* Sc6IrGa3 (P21/m): r²SCAN states at Fermi level with spin-orbit coupling 0.50 per eV per atom
* Na3TcCl7 (Cm): r2SCAN+rVV10 net moment 0.0 μB per atom